First-principles data

a shorted capacitor of tetragonal (P4mm) PbTiO3 (001) between SrO-ended SrRuO3(001) electrodes, 17 cation planes thick, ending in TiO2, cubic perovskite SrRuO3 strained to fit the film, abrupt single-domain model, with Hf in place of all the outermost cations at its top interface, polarized toward the top interface, at the interface that the polarization points toward by r²SCAN+rVV10 (remark: not checked against measurements) -> N_contacts/A for Hf(film)–O(electrode) 6.6 per nm², minimum distance between Hf in the film and O in the electrode 1.99 angstrom, average Hf(film)–O(electrode) bond length 1.99 angstrom, N_contacts/A for Hf(film)–Sr(electrode) 26.6 per nm², minimum distance between Hf in the film and Sr in the electrode 3.64 angstrom, average Hf(film)–Sr(electrode) bond length 3.64 angstrom